Relaxed structures from a DFT study of Ru(C2H5)Cp(CO)2 adsorbed on Ru(10-15) precovered with 4.1 C2H5 per nm²

They can include metastable forms and reference structures, such as a clean host or a free molecule. Learned potentials proposed many of the starting structures, and made any amorphous part.

A slab (C14H35Ru100), relaxed in rev-vdW-DF2 with the first 50 atoms held:
149
Lattice="14.2115 0 0 -6.4626 11.9131 0 0 0 25" pbc="T T F"
Ru 7.378 0.919 6
Ru 6.086 3.301 6
Ru 4.793 5.684 6
Ru 3.501 8.067 6
Ru 2.208 10.449 6
Ru 0.273 0.148 6.134
Ru -1.02 2.53 6.134
Ru -2.312 4.913 6.134
Ru -3.605 7.296 6.134
Ru -4.897 9.678 6.134
Ru 4.793 1.058 6.803
Ru 3.501 3.441 6.803
Ru 2.208 5.824 6.803
Ru 0.916 8.206 6.803
Ru -0.377 10.589 6.803
Ru 11.899 0.287 6.937
Ru 10.607 2.67 6.937
Ru 9.314 5.053 6.937
Ru 8.022 7.435 6.937
Ru 6.729 9.818 6.937
Ru 2.208 1.198 7.607
Ru 0.916 3.581 7.607
Ru -0.377 5.963 7.607
Ru -1.669 8.346 7.607
Ru -2.962 10.729 7.607
Ru 9.314 0.427 7.741
Ru 8.022 2.81 7.741
Ru 6.729 5.192 7.741
Ru 5.437 7.575 7.741
Ru 4.144 9.957 7.741
Ru -0.377 1.338 8.411
Ru -1.669 3.72 8.411
Ru -2.962 6.103 8.411
Ru -4.254 8.485 8.411
Ru -5.547 10.868 8.411
Ru 6.729 0.567 8.544
Ru 5.437 2.949 8.544
Ru 4.144 5.332 8.544
Ru 2.852 7.714 8.544
Ru 1.559 10.097 8.544
Ru 11.25 1.477 9.214
Ru 9.957 3.86 9.214
Ru 8.665 6.242 9.214
Ru 7.372 8.625 9.214
Ru 6.08 11.008 9.214
Ru 4.144 0.706 9.348
Ru 2.852 3.089 9.348
Ru 1.559 5.471 9.348
Ru 0.267 7.854 9.348
Ru -1.026 10.237 9.348
Ru 8.67 1.619 10.017
Ru 7.384 4.006 10.022
Ru 6.09 6.385 10.022
Ru 4.789 8.774 10.024
Ru 3.492 11.149 10.017
Ru 1.565 0.856 10.115
Ru 0.27 3.234 10.122
Ru -1.017 5.613 10.118
Ru -2.319 8.001 10.113
Ru -3.607 10.371 10.111
Ru 6.076 1.758 10.795
Ru 4.785 4.157 10.787
Ru 3.495 6.521 10.755
Ru 2.197 8.898 10.788
Ru 0.914 11.297 10.789
Ru 13.174 0.982 10.943
Ru 11.884 3.354 10.925
Ru 10.593 5.747 10.949
Ru 9.292 8.124 10.927
Ru 8.019 10.5 10.946
Ru 3.485 1.884 11.62
Ru 2.183 4.279 11.644
Ru -0.401 9.03 11.615
Ru -1.7 11.416 11.649
Ru 10.611 1.133 11.706
Ru 9.302 3.497 11.726
Ru 7.99 5.885 11.732
Ru 0.911 6.64 11.663
Ru 6.709 8.265 11.728
Ru 5.416 10.652 11.715
Ru 0.863 2.023 12.343
Ru -1.688 6.804 12.312
Ru -3.022 9.167 12.343
Ru -4.262 11.573 12.312
Ru -0.439 4.402 12.351
Ru 7.945 1.261 12.484
Ru 6.696 3.645 12.463
Ru 5.366 6.006 12.479
Ru 4.064 8.376 12.48
Ru 2.827 10.802 12.526
Ru 11.265 4.678 13.145
Ru 10.017 6.952 13.119
Ru 8.71 9.435 13.14
Ru 7.437 11.695 13.114
Ru 12.644 2.241 13.162
Ru 0.244 10.959 13.249
Ru 5.488 1.399 13.293
Ru 4.172 3.798 13.251
Ru 2.873 6.177 13.306
Ru 1.561 8.547 13.283
H 4.582 11.45 14.425
C 3.507 11.233 14.539
H 9.287 1.396 14.692
C 10.449 5.559 14.946
C 4.798 2.494 15.03
H 8.354 4.956 15.047
H 5.889 9.343 14.997
C 0.631 9.51 14.992
C 7.892 10.222 14.954
H 10.246 6.692 15.066
H -1.434 8.807 15.064
H 3.437 10.291 15.108
H 7.573 11.325 15.066
H 2.716 1.869 15.249
C 12.328 2.115 15.229
H 4.62 3.621 15.178
H 0.327 10.602 15.191
C 9.282 0.457 15.285
H 11.348 2.593 15.409
C 2.981 6.41 15.402
H -0.238 7.545 15.399
H 8.232 0.236 15.527
H 12.21 1.044 15.471
H 5.782 2.388 15.531
H -2.821 5.477 15.527
H -5.381 10.226 15.541
H 9.484 3.716 15.613
C 9.293 4.8 15.599
H 0.935 5.633 15.572
C -0.469 8.611 15.556
C 6.815 9.342 15.592
H 1.568 9.445 15.581
H 3.892 0.612 15.658
C 3.694 1.694 15.721
H 4.005 6.15 15.716
H 2.81 7.459 15.699
H 7.155 8.298 15.659
H -0.674 3.829 15.845
H 2.187 4.416 15.844
H 0.192 2.286 15.898
C 1.936 5.475 16.007
C -0.786 2.759 16.072
H 9.8 0.685 16.238
H 9.139 5.125 16.644
H -0.589 8.767 16.643
H 6.567 9.684 16.613
H 3.619 1.958 16.792
H 1.842 5.634 17.098
H -1.014 2.667 17.151

A slab (C14H35Ru100), relaxed in rev-vdW-DF2 with the first 50 atoms held:
149
Lattice="14.2115 0 0 -6.4626 11.9131 0 0 0 25" pbc="T T F"
Ru 7.378 0.919 6
Ru 6.086 3.301 6
Ru 4.793 5.684 6
Ru 3.501 8.067 6
Ru 2.208 10.449 6
Ru 0.273 0.148 6.134
Ru -1.02 2.53 6.134
Ru -2.312 4.913 6.134
Ru -3.605 7.296 6.134
Ru -4.897 9.678 6.134
Ru 4.793 1.058 6.803
Ru 3.501 3.441 6.803
Ru 2.208 5.824 6.803
Ru 0.916 8.206 6.803
Ru -0.377 10.589 6.803
Ru 11.899 0.287 6.937
Ru 10.607 2.67 6.937
Ru 9.314 5.053 6.937
Ru 8.022 7.435 6.937
Ru 6.729 9.818 6.937
Ru 2.208 1.198 7.607
Ru 0.916 3.581 7.607
Ru -0.377 5.963 7.607
Ru -1.669 8.346 7.607
Ru -2.962 10.729 7.607
Ru 9.314 0.427 7.741
Ru 8.022 2.81 7.741
Ru 6.729 5.192 7.741
Ru 5.437 7.575 7.741
Ru 4.144 9.957 7.741
Ru -0.377 1.338 8.411
Ru -1.669 3.72 8.411
Ru -2.962 6.103 8.411
Ru -4.254 8.485 8.411
Ru -5.547 10.868 8.411
Ru 6.729 0.567 8.544
Ru 5.437 2.949 8.544
Ru 4.144 5.332 8.544
Ru 2.852 7.714 8.544
Ru 1.559 10.097 8.544
Ru 11.25 1.477 9.214
Ru 9.957 3.86 9.214
Ru 8.665 6.242 9.214
Ru 7.372 8.625 9.214
Ru 6.08 11.008 9.214
Ru 4.144 0.706 9.348
Ru 2.852 3.089 9.348
Ru 1.559 5.471 9.348
Ru 0.267 7.854 9.348
Ru -1.026 10.237 9.348
Ru 8.67 1.617 10.018
Ru 7.38 4.006 10.021
Ru 6.09 6.386 10.024
Ru 4.791 8.772 10.02
Ru 3.493 11.15 10.017
Ru 1.562 0.852 10.11
Ru 0.269 3.235 10.118
Ru -1.02 5.608 10.112
Ru -2.32 8 10.111
Ru -3.605 10.37 10.111
Ru 6.089 1.764 10.791
Ru 4.773 4.132 10.797
Ru 3.506 6.528 10.776
Ru 2.204 8.904 10.79
Ru 0.908 11.285 10.79
Ru 13.177 0.986 10.939
Ru 11.883 3.354 10.924
Ru 10.596 5.746 10.946
Ru 9.293 8.123 10.925
Ru 8.022 10.502 10.944
Ru 3.476 1.886 11.608
Ru 2.202 4.25 11.645
Ru 0.885 6.653 11.644
Ru -0.406 9.04 11.615
Ru -1.696 11.41 11.646
Ru 10.61 1.137 11.709
Ru 9.299 3.501 11.723
Ru 7.998 5.883 11.723
Ru 6.709 8.272 11.729
Ru 5.421 10.65 11.712
Ru 0.872 2.031 12.331
Ru -0.438 4.402 12.35
Ru -1.681 6.803 12.311
Ru -3.027 9.163 12.345
Ru -4.261 11.564 12.311
Ru 7.949 1.251 12.482
Ru 6.685 3.626 12.474
Ru 5.41 6.02 12.469
Ru 4.081 8.393 12.468
Ru 2.829 10.801 12.529
Ru 11.271 4.68 13.141
Ru 10.011 6.946 13.117
Ru 8.707 9.438 13.142
Ru 7.438 11.7 13.109
Ru 5.455 1.399 13.247
Ru 12.642 2.234 13.161
Ru 2.858 6.171 13.23
Ru 1.57 8.537 13.254
Ru 0.245 10.959 13.284
Ru 4.18 3.859 13.382
C 3.477 11.257 14.55
H 4.571 11.367 14.478
H 9.497 1.486 14.598
H 5.854 6.449 14.803
C 10.444 5.545 14.943
H 2.912 1.133 15.035
H 8.378 4.849 14.991
C 3.989 5.3 15.036
H 3.304 6.261 15.036
C 0.611 9.63 14.979
C 7.938 10.268 14.961
H 5.425 1.544 15.118
C 4.664 2.442 15.051
H 10.214 6.675 15.056
H -0.962 8.121 15.09
H 5.956 9.345 15.052
H 7.61 11.372 15.051
C 9.333 0.576 15.211
C 12.408 2.139 15.242
H 1.475 8.902 15.206
H 3.287 10.352 15.152
H 8.246 0.49 15.371
H -1.524 9.771 15.401
H 12.198 1.085 15.497
H 11.486 2.71 15.456
H -2.832 5.487 15.535
H -5.326 10.299 15.534
H 0.963 10.529 15.527
C 9.297 4.768 15.59
C 5.323 5.833 15.562
C -0.685 9.075 15.565
C 6.882 9.399 15.645
C 3.351 1.933 15.651
H 2.599 2.737 15.711
H 5.188 3.13 15.731
H 9.537 3.697 15.671
H -0.393 3.725 15.774
H 3.462 4.708 15.804
H 6.006 5.017 15.84
H 7.253 8.37 15.769
H 0.291 2.092 15.858
C -0.62 2.681 16.04
H 9.792 0.777 16.2
H 5.188 6.484 16.446
H 9.082 5.139 16.609
H 6.625 9.787 16.648
H 3.502 1.542 16.673
H -0.59 8.91 16.653
H -0.828 2.648 17.126

A slab (C14H35Ru100), relaxed in rev-vdW-DF2 with the first 50 atoms held:
149
Lattice="14.2115 0 0 -6.4626 11.9131 0 0 0 25" pbc="T T F"
Ru 7.378 0.919 6
Ru 6.086 3.301 6
Ru 4.793 5.684 6
Ru 3.501 8.067 6
Ru 2.208 10.449 6
Ru 0.273 0.148 6.134
Ru -1.02 2.53 6.134
Ru -2.312 4.913 6.134
Ru -3.605 7.296 6.134
Ru -4.897 9.678 6.134
Ru 4.793 1.058 6.803
Ru 3.501 3.441 6.803
Ru 2.208 5.824 6.803
Ru 0.916 8.206 6.803
Ru -0.377 10.589 6.803
Ru 11.899 0.287 6.937
Ru 10.607 2.67 6.937
Ru 9.314 5.053 6.937
Ru 8.022 7.435 6.937
Ru 6.729 9.818 6.937
Ru 2.208 1.198 7.607
Ru 0.916 3.581 7.607
Ru -0.377 5.963 7.607
Ru -1.669 8.346 7.607
Ru -2.962 10.729 7.607
Ru 9.314 0.427 7.741
Ru 8.022 2.81 7.741
Ru 6.729 5.192 7.741
Ru 5.437 7.575 7.741
Ru 4.144 9.957 7.741
Ru -0.377 1.338 8.411
Ru -1.669 3.72 8.411
Ru -2.962 6.103 8.411
Ru -4.254 8.485 8.411
Ru -5.547 10.868 8.411
Ru 6.729 0.567 8.544
Ru 5.437 2.949 8.544
Ru 4.144 5.332 8.544
Ru 2.852 7.714 8.544
Ru 1.559 10.097 8.544
Ru 11.25 1.477 9.214
Ru 9.957 3.86 9.214
Ru 8.665 6.242 9.214
Ru 7.372 8.625 9.214
Ru 6.08 11.008 9.214
Ru 4.144 0.706 9.348
Ru 2.852 3.089 9.348
Ru 1.559 5.471 9.348
Ru 0.267 7.854 9.348
Ru -1.026 10.237 9.348
Ru 8.669 1.62 10.018
Ru 7.378 4.007 10.015
Ru 6.089 6.383 10.016
Ru 4.792 8.77 10.014
Ru 3.509 11.152 10.031
Ru 1.567 0.842 10.118
Ru 0.265 3.233 10.112
Ru -1.021 5.602 10.117
Ru -2.318 8.013 10.12
Ru -3.615 10.372 10.103
Ru 6.087 1.749 10.786
Ru 4.777 4.139 10.79
Ru 3.509 6.528 10.774
Ru 2.191 8.889 10.797
Ru 0.921 11.3 10.77
Ru 11.87 3.361 10.903
Ru 10.6 5.734 10.936
Ru 9.31 8.143 10.947
Ru 8.014 10.498 10.944
Ru 13.171 0.992 10.951
Ru 3.48 1.892 11.622
Ru 2.188 4.27 11.643
Ru 0.882 6.646 11.615
Ru -0.377 9.023 11.637
Ru -1.701 11.41 11.646
Ru 10.589 1.13 11.733
Ru 9.302 3.495 11.723
Ru 7.987 5.885 11.746
Ru 6.71 8.272 11.725
Ru 5.415 10.642 11.729
Ru 0.918 2.038 12.307
Ru -1.661 6.771 12.3
Ru -4.295 11.548 12.337
Ru -0.447 4.37 12.352
Ru -3.013 9.132 12.434
Ru 7.959 1.256 12.47
Ru 6.7 3.632 12.458
Ru 5.38 5.986 12.478
Ru 4.102 8.395 12.465
Ru 2.826 10.771 12.472
Ru 12.644 2.152 13.149
Ru 11.288 4.645 13.128
Ru 9.943 6.885 13.111
Ru 8.689 9.39 13.146
Ru 7.412 11.787 13.113
Ru 2.878 6.173 13.239
Ru 0.282 10.951 13.224
Ru 5.461 1.414 13.255
Ru 4.173 3.843 13.293
Ru 1.587 8.619 13.385
C -2.567 8.813 14.538
H -1.538 8.413 14.558
H 3.163 11.226 14.821
H 8.479 4.038 14.879
C 10.317 5.214 14.926
H 5.818 8.838 14.922
H -0.099 0.453 15.046
C 13.205 1.147 14.978
C 4.7 2.655 15.023
H 0.337 5.904 15.035
H 9.727 6.202 14.98
H 6.745 7.329 14.973
H -3.201 8.027 15.001
C 1.335 10.042 15.043
H -1.979 10.864 15.003
H 0.646 11.002 15.044
H 2.894 6.344 15.098
C 2.094 7.213 15.053
C 7.971 9.133 15.105
H 5.534 1.874 15.178
H 3.027 1.268 15.252
H -0.575 2.066 15.424
C 6.695 8.35 15.383
C -2.654 10.081 15.39
H -3.669 10.509 15.397
H 5.315 11.487 15.439
H 5.16 3.53 15.525
C 9.378 4.154 15.505
H 8.852 8.623 15.548
H 2.625 2.951 15.63
H 9.869 3.17 15.552
H 11.184 5.409 15.587
H 7.919 10.138 15.562
C 2.658 10.587 15.578
C 3.417 2.188 15.712
C 0.822 6.645 15.689
H 2.612 7.907 15.733
C 12.064 0.568 15.809
H 11.166 1.204 15.762
H 0.8 9.445 15.802
H 3.364 9.785 15.84
H 0.083 7.439 15.884
H -2.368 9.87 16.439
H 9.055 4.422 16.528
H 6.506 8.274 16.471
H 2.516 11.225 16.47
H 1.044 6.158 16.656
H 3.587 1.998 16.787
H 12.349 0.467 16.872

A slab (C14H35Ru100), relaxed in rev-vdW-DF2 with the first 50 atoms held:
149
Lattice="14.2115 0 0 -6.4626 11.9131 0 0 0 25" pbc="T T F"
Ru 7.378 0.919 6
Ru 6.086 3.301 6
Ru 4.793 5.684 6
Ru 3.501 8.067 6
Ru 2.208 10.449 6
Ru 0.273 0.148 6.134
Ru -1.02 2.53 6.134
Ru -2.312 4.913 6.134
Ru -3.605 7.296 6.134
Ru -4.897 9.678 6.134
Ru 4.793 1.058 6.803
Ru 3.501 3.441 6.803
Ru 2.208 5.824 6.803
Ru 0.916 8.206 6.803
Ru -0.377 10.589 6.803
Ru 11.899 0.287 6.937
Ru 10.607 2.67 6.937
Ru 9.314 5.053 6.937
Ru 8.022 7.435 6.937
Ru 6.729 9.818 6.937
Ru 2.208 1.198 7.607
Ru 0.916 3.581 7.607
Ru -0.377 5.963 7.607
Ru -1.669 8.346 7.607
Ru -2.962 10.729 7.607
Ru 9.314 0.427 7.741
Ru 8.022 2.81 7.741
Ru 6.729 5.192 7.741
Ru 5.437 7.575 7.741
Ru 4.144 9.957 7.741
Ru -0.377 1.338 8.411
Ru -1.669 3.72 8.411
Ru -2.962 6.103 8.411
Ru -4.254 8.485 8.411
Ru -5.547 10.868 8.411
Ru 6.729 0.567 8.544
Ru 5.437 2.949 8.544
Ru 4.144 5.332 8.544
Ru 2.852 7.714 8.544
Ru 1.559 10.097 8.544
Ru 11.25 1.477 9.214
Ru 9.957 3.86 9.214
Ru 8.665 6.242 9.214
Ru 7.372 8.625 9.214
Ru 6.08 11.008 9.214
Ru 4.144 0.706 9.348
Ru 2.852 3.089 9.348
Ru 1.559 5.471 9.348
Ru 0.267 7.854 9.348
Ru -1.026 10.237 9.348
Ru 8.67 1.62 10.019
Ru 7.38 4.009 10.017
Ru 6.086 6.383 10.012
Ru 4.792 8.77 10.014
Ru 3.509 11.15 10.03
Ru 1.569 0.842 10.121
Ru 0.265 3.231 10.113
Ru -1.021 5.604 10.116
Ru -2.321 8.007 10.117
Ru -3.609 10.369 10.111
Ru 6.088 1.75 10.786
Ru 4.779 4.14 10.788
Ru 3.509 6.526 10.775
Ru 2.189 8.892 10.797
Ru 0.921 11.299 10.768
Ru 11.876 3.361 10.911
Ru 10.594 5.749 10.935
Ru 9.298 8.14 10.929
Ru 8.012 10.498 10.947
Ru 13.17 0.993 10.95
Ru 3.481 1.894 11.623
Ru 2.184 4.269 11.645
Ru 0.886 6.645 11.614
Ru -0.383 9.017 11.641
Ru -1.695 11.417 11.642
Ru 10.587 1.123 11.734
Ru 9.29 3.484 11.728
Ru 8.003 5.891 11.736
Ru 6.717 8.269 11.724
Ru 5.415 10.641 11.728
Ru 0.917 2.036 12.31
Ru -0.438 4.375 12.343
Ru -1.67 6.777 12.305
Ru -4.296 11.548 12.336
Ru -3.031 9.141 12.444
Ru 7.961 1.257 12.47
Ru 6.703 3.628 12.458
Ru 5.378 5.989 12.477
Ru 4.099 8.395 12.466
Ru 2.825 10.771 12.47
Ru 12.653 2.157 13.148
Ru 11.274 4.579 13.103
Ru 10.024 6.842 13.146
Ru 8.681 9.374 13.146
Ru 7.408 11.78 13.113
Ru 2.88 6.175 13.241
Ru 0.283 10.947 13.22
Ru 5.458 1.422 13.255
Ru 4.175 3.848 13.294
Ru 1.582 8.619 13.384
H -1.59 8.776 14.646
C -2.632 9.135 14.592
H 8.452 4.329 14.918
C 10.227 5.601 14.914
H 6.387 7.606 14.926
H -2.097 11.229 14.899
H 3.14 11.226 14.857
H -0.17 0.378 15.043
C 13.207 1.165 14.98
C 4.726 2.707 15.036
H 10.976 4.714 15.012
H 0.33 5.867 15.013
H 5.8 9.274 14.979
C 1.318 10.036 15.048
H 0.63 10.997 15.045
H 2.86 6.33 15.107
C 2.066 7.202 15.05
H -3.248 8.377 15.102
C 7.97 9.098 15.101
H 5.509 1.868 15.17
H -3.801 10.877 15.24
H 2.943 1.462 15.272
C -2.779 10.469 15.318
H -0.484 2.033 15.427
C 6.564 8.592 15.387
H 5.18 11.645 15.449
H 5.253 3.544 15.533
C 8.906 5.127 15.526
H 8.729 8.376 15.468
H 8.178 5.951 15.581
H 10.734 6.341 15.562
H 8.158 10.058 15.618
C 2.634 10.577 15.602
H 2.713 3.155 15.745
C 0.777 6.64 15.657
H 2.572 7.895 15.739
C 12.023 0.692 15.819
H 11.19 1.412 15.784
C 3.432 2.32 15.755
H 0.016 7.428 15.786
H 0.773 9.434 15.796
H 3.34 9.772 15.858
H -2.545 10.361 16.396
H 6.388 8.495 16.476
H 2.483 11.201 16.502
H 9.055 4.74 16.551
H 0.965 6.196 16.651
H 3.625 2.062 16.812
H 12.309 0.56 16.879

A slab (C23H45O2Ru101), relaxed in rev-vdW-DF2 with the first 50 atoms held:
171
Lattice="14.2115 0 0 -6.4626 11.9131 0 0 0 30" pbc="T T F"
Ru 7.378 0.919 6
Ru 6.086 3.301 6
Ru 4.793 5.684 6
Ru 3.501 8.067 6
Ru 2.208 10.449 6
Ru 0.273 0.148 6.134
Ru -1.02 2.53 6.134
Ru -2.312 4.913 6.134
Ru -3.605 7.296 6.134
Ru -4.897 9.678 6.134
Ru 4.793 1.058 6.803
Ru 3.501 3.441 6.803
Ru 2.208 5.824 6.803
Ru 0.916 8.206 6.803
Ru -0.377 10.589 6.803
Ru 11.899 0.287 6.937
Ru 10.607 2.67 6.937
Ru 9.314 5.053 6.937
Ru 8.022 7.435 6.937
Ru 6.729 9.818 6.937
Ru 2.208 1.198 7.607
Ru 0.916 3.581 7.607
Ru -0.377 5.963 7.607
Ru -1.669 8.346 7.607
Ru -2.962 10.729 7.607
Ru 9.314 0.427 7.741
Ru 8.022 2.81 7.741
Ru 6.729 5.192 7.741
Ru 5.437 7.575 7.741
Ru 4.144 9.957 7.741
Ru -0.377 1.338 8.411
Ru -1.669 3.72 8.411
Ru -2.962 6.103 8.411
Ru -4.254 8.485 8.411
Ru -5.547 10.868 8.411
Ru 6.729 0.567 8.544
Ru 5.437 2.949 8.544
Ru 4.144 5.332 8.544
Ru 2.852 7.714 8.544
Ru 1.559 10.097 8.544
Ru 11.25 1.477 9.214
Ru 9.957 3.86 9.214
Ru 8.665 6.242 9.214
Ru 7.372 8.625 9.214
Ru 6.08 11.008 9.214
Ru 4.144 0.706 9.348
Ru 2.852 3.089 9.348
Ru 1.559 5.471 9.348
Ru 0.267 7.854 9.348
Ru -1.026 10.237 9.348
Ru 8.668 1.621 10.022
Ru 7.383 4.003 10.004
Ru 6.079 6.388 10.008
Ru 4.786 8.762 10.007
Ru 3.499 11.148 10.014
Ru 1.571 0.835 10.118
Ru 0.294 3.212 10.127
Ru -1.024 5.626 10.133
Ru -2.319 7.989 10.12
Ru -3.613 10.362 10.126
Ru 6.061 1.765 10.804
Ru 4.813 4.147 10.78
Ru 3.479 6.523 10.782
Ru 2.21 8.902 10.787
Ru 0.917 11.285 10.777
Ru 13.185 0.991 10.939
Ru 11.87 3.345 10.943
Ru 10.607 5.745 10.948
Ru 9.297 8.129 10.941
Ru 8.017 10.528 10.947
Ru 3.466 1.896 11.623
Ru 2.189 4.291 11.621
Ru 0.893 6.669 11.643
Ru -0.413 9.011 11.644
Ru -1.718 11.423 11.56
Ru 10.581 1.116 11.719
Ru 9.276 3.496 11.714
Ru 7.987 5.881 11.739
Ru 6.695 8.273 11.72
Ru 5.418 10.655 11.702
Ru -0.392 4.398 12.287
Ru -2.986 9.146 12.331
Ru 0.858 2.021 12.405
Ru -1.762 6.739 12.443
Ru -4.247 11.548 12.37
Ru 7.98 1.257 12.468
Ru 6.701 3.691 12.46
Ru 5.409 6.021 12.454
Ru 4.058 8.409 12.529
Ru 2.786 10.787 12.481
Ru 12.584 2.217 13.142
Ru 9.903 6.947 13.13
Ru 7.356 11.68 13.115
Ru 4.174 3.794 13.224
Ru 11.279 4.532 13.15
Ru 8.642 9.375 13.177
Ru 5.44 1.441 13.295
Ru 2.89 6.137 13.299
Ru 1.528 8.563 13.275
Ru 0.221 10.957 13.261
C 4.452 0.153 14.405
H 10.306 3.383 14.438
O -3.172 11.642 14.379
H 10.441 1.677 14.472
C 0.535 2.592 14.453
H 0.737 3.677 14.498
C 11.088 2.559 14.643
C -1.839 6.266 14.56
C 4.203 8.902 14.617
H 3.222 10.893 14.588
H 5.005 10.947 14.595
H -0.545 2.516 14.81
H 7.874 4.665 14.758
H -4.549 9.325 14.787
H -2.397 5.311 14.877
H 0.157 5.434 14.905
H 7.948 7.237 14.913
H 5.167 8.448 14.904
C 7.586 10.22 14.869
C 8.852 6.606 14.955
H -2.474 7.047 15.01
C 4.146 10.377 14.979
H 8.252 2.211 15.139
H 3.777 3.927 15.114
C 3.485 5.047 15.079
C 0.542 10.299 15.084
H 7.32 11.308 15.097
H 0.032 7.167 15.206
H 3.423 8.357 15.177
H -2.301 9.304 15.163
H 6.721 9.615 15.159
H 2.444 2.014 15.319
C -0.507 6.213 15.306
C 1.371 1.894 15.527
H 2.458 4.996 15.498
C 8.481 5.231 15.489
O 1.167 9.323 15.493
C -5.33 9.828 15.513
H 1.178 0.814 15.569
H 5.437 5.892 15.585
H 9.575 7.094 15.641
Ru 6.071 0.06 15.677
H 9.364 4.625 15.733
C 7.659 1.787 15.949
H 5.839 3.094 15.92
H -4.735 10.672 15.879
C 4.444 5.75 16.04
C 11.537 2.647 16.102
H 4.079 10.532 16.076
C -2.05 9.321 16.239
H 12.215 3.495 16.29
H 4.063 6.738 16.331
H 8.759 9.047 16.276
H 12.07 1.729 16.398
C 6.368 2.251 16.357
H 7.883 5.321 16.417
H -0.654 6.019 16.386
H -1.161 8.695 16.38
H 1.159 2.319 16.527
H 8.941 0.118 16.714
C -1.819 10.73 16.749
C 8.023 0.697 16.785
H 10.674 2.756 16.785
H -2.882 8.835 16.786
H -2.755 11.307 16.76
H 4.58 5.165 16.969
C 5.922 1.428 17.433
C 6.954 0.454 17.692
H -1.447 10.681 17.782
H 4.989 1.537 17.981
H 0.477 11.61 18.47
